Simulation summary

| formula | case | theory | remark | result |
|---|---|---|---|---|
| clean Si(001)-2×1, strained by +1.5% in its plane | neutral Sb atom on Si's site, 2.44 nm² cell | r²SCAN+rVV10 | this method missed its lab check | segregation energy to the 6th atomic layer from the 9th (negative = energetically favored) -0.13 eV |
| clean Si(001)-2×1, strained by −1.5% in its plane | neutral Sn atom on Si's site, 2.29 nm² cell | r²SCAN+rVV10 | this method missed its lab check | segregation energy to the 6th atomic layer from the 9th (negative = energetically favored) -0.02 eV |
| H/Si(001)-(2×1) with ε∥ = +3.0% | neutral Ge atom on Si's site, slab model with a 2.51 nm² lateral cell | r²SCAN+rVV10 | this method missed its lab check | segregation energy to the 6th atomic layer from the 9th (negative = energetically favored) 0.00 eV |
| clean Si(001)-2×1, strained by +1.5% in its plane | neutral C atom on Si's site, 2.44 nm² cell | r²SCAN+rVV10 | this method missed its lab check | segregation energy from the ninth atomic layer to the sixth atomic layer (negative if favourable) -0.04 eV |